Q: What does DFT-HSE06 give for a pair made of a substitutional Sr impurity at the Hf site and a F interstitial in monoclinic hafnium dioxide (in its lowest form at each charge) (remark: not checked against measurements)?
A: The formation enthalpy change ΔHf of the defect (q = -3, EF = E_VBM) at -1.5% hydrostatic volumetric strain is 364 meV, the formation enthalpy change ΔHf of the defect (q = -3, EF = E_VBM) at +1.5% hydrostatic volumetric strain is -308 meV, the strain-induced shift in formation energy under +2% in-plane biaxial strain on (001), q = -3, EF = E_VBM is -558 meV, the formation energy relative to the unstrained crystal at -1% strain under [100] uniaxial stress, charge -3, Fermi energy at the valence band edge is 163 meV and the formation energy relative to the unstrained crystal at +1% strain under [100] uniaxial stress, charge -3, Fermi energy at the valence band edge is -161 meV.

Task: estimate the DFT-HSE06 result for a pair made of a substitutional Ti impurity at the Zr site and a F interstitial in m-zirconium oxide (in its lowest form at each charge) (remark: the supercell may bias an open shell's anisotropy; not checked against measurements).
Answer: formation enthalpy change ΔHf of the defect (q = -2, EF = E_VBM) at -1.5% hydrostatic volumetric strain 12 meV, formation enthalpy change ΔHf of the defect (q = -2, EF = E_VBM) at +1.5% hydrostatic volumetric strain 25 meV, strain-induced shift in formation energy under -2% in-plane biaxial strain on (001), q = -2, EF = E_VBM 117 meV, strain-induced shift in formation energy under +2% in-plane biaxial strain on (001), q = -2, EF = E_VBM -50 meV, formation energy relative to the unstrained crystal at -1% strain under [100] uniaxial stress, charge -2, Fermi energy at the valence band edge 16 meV and formation energy relative to the unstrained crystal at +1% strain under [100] uniaxial stress, charge -2, Fermi energy at the valence band edge -12 meV

Task: estimate the DFT-HSE06 result for Ca on Y's site next to a vacancy of O in cubic Y2O3 (space group Ia-3) (in its lowest form at each charge) (remark: not checked against measurements).
Answer: formation enthalpy change ΔHf of the defect (q = +1, EF = E_VBM) at -1.5% hydrostatic volumetric strain 47 meV, formation enthalpy change ΔHf of the defect (q = +1, EF = E_VBM) at +1.5% hydrostatic volumetric strain -56 meV, formation energy shift for q = +1 at EF = EV under -2% in-plane biaxial strain on (001), energetically preferred orientation 28 meV, formation energy shift for q = +1 at EF = EV under +2% in-plane biaxial strain on (001), energetically preferred orientation -91 meV, change in defect formation energy at -1% strain under uniaxial stress along [110] for charge state +1, most favorable orientation, Fermi level at the VBM -2 meV and change in defect formation energy at +1% strain under uniaxial stress along [110] for charge state +1, most favorable orientation, Fermi level at the VBM -26 meV

Task: estimate the DFT-HSE06 result for a pair made of an Au substitutional and a S substitutional in c-elemental silicon (in its lowest form at each charge).
Answer: change in defect formation energy at -1.5% volumetric strain under hydrostatic deformation, charge state 0 22 meV, change in defect formation energy at +1.5% volumetric strain under hydrostatic deformation, charge state 0 -28 meV, change in defect formation energy at -2% biaxial strain in the (001) plane, most favorable orientation, charge state 0 -81 meV, change in defect formation energy at +2% biaxial strain in the (001) plane, most favorable orientation, charge state 0 -160 meV, change in defect formation energy at -1% strain under uniaxial stress along [110] for charge state 0, most favorable orientation -55 meV and change in defect formation energy at +1% strain under uniaxial stress along [110] for charge state 0, most favorable orientation -52 meV